crystal, symmetry, functional, remark, result
MoSi2P4, P63/mmc, r2SCAN, -, mass density 3.42 g/cm^3; E_compound − E_competing phases -14 meV per atom; cohesive energy per atom 4.43 eV per atom
CaTiN2, P4/nmm, evGW0, -, calculated VBM–CBM gap 2.29 eV
Pd4Co, I4/m, r2SCAN, -, cell volume per atom 14.4 Å³ per atom
MgSiAs2, P-42c, r2SCAN, -, magnetic moment per atom 0.00 μB/atom
Al4YGd, F-43m, r2SCAN, -, maximum on-site magnetic moment 7.35 μB; saturation magnetic polarisation Js 0.75 T; modulus of the electron spin polarization P(EF) 26 %; energy gain of the FM state over the most stable alternative spin configuration 32 meV per magnetic atom
SnFe4Ti2Sb, R-3m, r2SCAN, -, maximum on-site magnetic moment 1.96 μB; saturation magnetic polarisation Js 0.00 T; modulus of the electron spin polarization P(EF) 0.0 %
K2CoPdF6, R-3, r2SCAN+U, -, maximum on-site magnetic moment 2.57 μB; saturation magnetic polarisation Js 0.08 T; energy gain of the FM state over the most stable alternative spin configuration -134 meV per magnetic atom
CaF2-type UN2, -, r2SCAN, -, exothermicity of the reaction with ice 0.97 eV per molecule
LiAsH2, P-421m, r2SCAN, -, magnetic moment per atom 0.00 μB/atom
post-perovskite RhCaO3, -, r2SCAN, -, current spin polarization P (maximized over direction) 0.0 %; largest altermagnetic splitting between spin-up and spin-down bands 0.00 eV; mean altermagnetic spin-splitting energy ⟨ΔE⟩ 0.000 eV; stabilization energy of the best altermagnetic state over the best non-altermagnetic state -49.1 meV per magnetic atom
InMnI3, P-6c2, r2SCAN+U+rVV10, -, calculated VBM–CBM gap 2.01 eV
CaRe2O7, Cmc21, r2SCAN, -, cell volume per atom 12.4 Å³ per atom
AlSr2SbO6, Fm-3m, r2SCAN, -, mass density 5.94 g/cm^3; E_compound − E_competing phases -39 meV per atom
ordered Sr0.5Ca0.5PSe3, P21, HSEsol, -, cell volume per atom 25.3 Å³ per atom
Cu5ScS4, C2/m, r2SCAN, -, formation energy from the elements -0.68 eV per atom
La3Ca3Sb4, Pmc21, r2SCAN, the magnetic order is undecided, maximum on-site magnetic moment 0.16 μB; saturation magnetic polarisation Js 0.03 T; modulus of the electron spin polarization P(EF) 47 %; energy gain of the FM state over the most stable alternative spin configuration 3 meV per magnetic atom